Task: estimate the vdW-DF-cx result for intermetallic Cu$_2$Al$_3$ in P-3m1, trigonal (+0.8% uniaxial deformation along [1-100]).
Answer: volume 15.0 Å^3/atom

Task: estimate the EAM (force field) result for intermetallic Mo$_2$CoPtAl$_8$ in R3, rhombohedral (biaxially strained by -4.5% in the (10-10) plane).
Answer: volume 15.3 Å^3/atom

Task: estimate the GFN1-xTB (tight binding) result for NbW3S4Se4 in Imm2.
Answer: volume 17.6 Å^3/atom

Task: estimate the MACE-MPA-0 (machine-learned potential) result for GePbTe$_6$ in P4/mmm, tetragonal (biaxially strained by +1.6% in the (110) plane).
Answer: volume 32.7 Å^3/atom

Q: What does PET-OMAD-S (machine-learned potential) give for the cesium rhodium nickel sulfide Cs$_2$Rh$_2$NiS$_4$ in Cmme, orthorhombic (biaxially strained by -1.6% in the (001) plane)?
A: The volume is 23.6 Å^3/atom.

Task: estimate the LDA result for the zirconium platinum silicide Zr$_3$Pt$_2$Si$_4$ in C2/m, monoclinic (biaxially strained by +1.5% in the (010) plane).
Answer: volume 16.4 Å^3/atom

Q: What does PBEsol give for CdSnS in P3m1?
A: The volume is 22.7 Å^3/atom.

Q: What does PBEsol give for ScAl2Ga2N5 in I-4m2 (-1% biaxial strain in the (001) plane)?
A: The volume is 11.4 Å^3/atom.

Q: What does PET-OMat-S (machine-learned potential) give for the cobalt aluminum germanide CoAlGe in Pnma, orthorhombic?
A: The volume is 14.6 Å^3/atom.

Task: estimate the r²SCAN result for CrRhPd6 in P4/mmm (-2% biaxial strain in the (110) plane) (remark: doubtful).
Answer: volume 14.5 Å^3/atom

Q: What does rev-vdW-DF2 give for the tin selenide Sn$_5$Se$_7$ in P-3m1, trigonal?
A: The volume is 26.4 Å^3/atom.

Task: estimate the r²SCAN result for the indium gallium aluminum antimonide InGa$_4$Al$_2$Sb$_7$ in R3m, rhombohedral.
Answer: volume 30.0 Å^3/atom